Computed values

* Na4La3CeS8 in R-3m, rhombohedral: HSE06 computed energy gap 2.94 eV
* Na3Tl3CrO8 in R-3m: HSE06 computed energy gap 1.69 eV
* Co2As in P-62m, hexagonal: r²SCAN computed energy gap 0.00 eV
* Mg2TaNi3Bi3 in Cc: r²SCAN computed energy gap 0.30 eV
* Mg2FeTaO6 in P21/m, monoclinic: HSE06 computed energy gap 3.68 eV
* Sr6Ag2S in P21/c: HSE06 computed energy gap 0.00 eV
* GeS in P3m1, trigonal: HSE06 computed energy gap 1.16 eV; vs measured: GeS (Pnma): band gap 1.6 eV
* CsCdCrCl6 in P312: HSE06 computed energy gap 4.20 eV